{"formula": "cubic Laves phase Cr2Ti", "xc": "r²SCAN", "remark": "not checked against measurements", "total Fermi surface area, summed over both spins [Å⁻²]": 23.1, "v_F (Fermi-surface average) [×10⁵ m/s]": 4.73, "electronic density of states at the Fermi energy, N(E_F) [states/(eV atom)]": 0.457}
{"formula": "CdCu2 Laves phase", "sg": "P6_3/mmc, #194", "xc": "LAK", "remark": "not checked against measurements", "total Fermi surface area, summed over both spins [Å⁻²]": 31.7, "v_F (Fermi-surface average) [×10⁵ m/s]": 9.36, "electronic density of states at the Fermi energy, N(E_F) [states/(eV atom)]": 0.339}
{"formula": "tetragonal InCuPt2", "sg": "P4/mmm, #123", "xc": "LAK", "remark": "not checked against measurements", "total Fermi surface area, summed over both spins [Å⁻²]": 20.6, "v_F (Fermi-surface average) [×10⁵ m/s]": 8.64, "electronic density of states at the Fermi energy, N(E_F) [states/(eV atom)]": 0.254}
{"formula": "Cu2As", "sg": "P4/nmm", "xc": "r2SCAN + SOC", "remark": "not checked against measurements", "total Fermi surface area, summed over both spins [Å⁻²]": 29.3, "v_F (Fermi-surface average) [×10⁵ m/s]": 8.38, "electronic density of states at the Fermi energy, N(E_F) [states/(eV atom)]": 0.320}
{"formula": "CrB-type YSi", "xc": "LAK", "remark": "not checked against measurements", "total Fermi surface area, summed over both spins [Å⁻²]": 17.1, "v_F (Fermi-surface average) [×10⁵ m/s]": 5.40, "electronic density of states at the Fermi energy, N(E_F) [states/(eV atom)]": 0.453}
{"formula": "tetragonal InPd2Hf2", "sg": "P4/mbm, #127", "xc": "RPBE", "remark": "not checked against measurements; the lattice has imaginary phonons at 295 K in one or more functionals", "total Fermi surface area, summed over both spins [Å⁻²]": 18.1, "v_F (Fermi-surface average) [×10⁵ m/s]": 4.76, "electronic density of states at the Fermi energy, N(E_F) [states/(eV atom)]": 0.534}
{"formula": "tetragonal Pd2LuSi2", "sg": "I4/mmm, #139", "xc": "RPBE", "remark": "not checked against measurements", "total Fermi surface area, summed over both spins [Å⁻²]": 27.0, "v_F (Fermi-surface average) [×10⁵ m/s]": 6.63, "electronic density of states at the Fermi energy, N(E_F) [states/(eV atom)]": 0.451}
{"formula": "rhombohedral Ni3Mg2P", "sg": "R-3m, #166", "xc": "LAK", "remark": "not checked against measurements", "total Fermi surface area, summed over both spins [Å⁻²]": 28.5, "v_F (Fermi-surface average) [×10⁵ m/s]": 5.30, "electronic density of states at the Fermi energy, N(E_F) [states/(eV atom)]": 0.517}
{"formula": "body-centered cubic Ta", "xc": "LAK", "remark": "not checked against measurements", "total Fermi surface area, summed over both spins [Å⁻²]": 67.3, "v_F (Fermi-surface average) [×10⁵ m/s]": 6.84, "electronic density of states at the Fermi energy, N(E_F) [states/(eV atom)]": 1.17}
{"formula": "orthorhombic NiSi", "sg": "Pmmn, #59", "case": "in the setting with a < b", "xc": "RPBE", "remark": "not checked against measurements", "total Fermi surface area, summed over both spins [Å⁻²]": 23.5, "v_F (Fermi-surface average) [×10⁵ m/s]": 6.73, "electronic density of states at the Fermi energy, N(E_F) [states/(eV atom)]": 0.295}
{"formula": "L21 AlScAu2", "xc": "TASK", "remark": "not checked against measurements; the lattice has imaginary phonons at 295 K in one or more functionals", "total Fermi surface area, summed over both spins [Å⁻²]": 30.2, "v_F (Fermi-surface average) [×10⁵ m/s]": 8.98, "electronic density of states at the Fermi energy, N(E_F) [states/(eV atom)]": 0.434}
{"formula": "Au2InGa2", "sg": "P63/mmc", "xc": "HSE", "remark": "not checked against measurements", "total Fermi surface area, summed over both spins [Å⁻²]": 25.1, "v_F (Fermi-surface average) [×10⁵ m/s]": 12.2, "electronic density of states at the Fermi energy, N(E_F) [states/(eV atom)]": 0.283}
{"formula": "α′-InAg3", "xc": "TASK", "remark": "not checked against measurements", "total Fermi surface area, summed over both spins [Å⁻²]": 33.7, "v_F (Fermi-surface average) [×10⁵ m/s]": 14.7, "electronic density of states at the Fermi energy, N(E_F) [states/(eV atom)]": 0.272}
{"formula": "half-Heusler NiMgSb", "xc": "LAK", "remark": "not checked against measurements", "total Fermi surface area, summed over both spins [Å⁻²]": 29.1, "v_F (Fermi-surface average) [×10⁵ m/s]": 7.47, "electronic density of states at the Fermi energy, N(E_F) [states/(eV atom)]": 0.467}
{"formula": "L12 Rh3Nb", "xc": "r²SCAN", "remark": "not checked against measurements", "total Fermi surface area, summed over both spins [Å⁻²]": 32.4, "v_F (Fermi-surface average) [×10⁵ m/s]": 6.41, "electronic density of states at the Fermi energy, N(E_F) [states/(eV atom)]": 0.501}
{"formula": "hexagonal close-packed Zn", "xc": "RPBE", "remark": "not checked against measurements", "total Fermi surface area, summed over both spins [Å⁻²]": 31.8, "v_F (Fermi-surface average) [×10⁵ m/s]": 15.6, "electronic density of states at the Fermi energy, N(E_F) [states/(eV atom)]": 0.214}